monoclinic HfO2 [P21/c], Si on Hf's site next to Ta on Hf's site, charge 0, spin 1/2, about C1 symmetry by PBEsol on HSE06 geometries => total spin-up minus spin-down population of the Hf atoms 0.06 electrons, total spin-up minus spin-down population of the O atoms 0.36 electrons, total spin-up minus spin-down population of the Si atoms 0.55 electrons, total spin-up minus spin-down population of the Ta atoms 0.02 electrons
ordered Hf₀.₅Zr₀.₅O₂ [Pc, no. 7], hafnium-site platinum (Pt_Hf), polar orthorhombic polymorph, (001) planes occupied alternately by hafnium and zirconium, defect with net charge -1, electron spin 1/2 and symmetry close to C1 by HSE06 => total spin-up minus spin-down population of the Hf atoms 0.00 electrons, total spin-up minus spin-down population of the O atoms 0.33 electrons, total spin-up minus spin-down population of the Pt atoms 0.66 electrons, total spin-up minus spin-down population of the Zr atoms 0.01 electrons